DFT results

| compound | symmetry | functional | B_0 [GPa] |
|---|---|---|---|
| ZrPt2O6 | P-31m, no. 162 | PET-OMat-S (machine-learned potential) | 197 |
| In3GaTe2SeS | Cm | HSE06+D3(BJ) | 28 |
| CsRbPb2Cl6 | Pmn21, no. 31 | r²SCAN | 18 |
| Mg2Sc2Pt3 | R-3m, no. 166 | PET-MAD-S 1.6 (machine-learned potential) | 98 |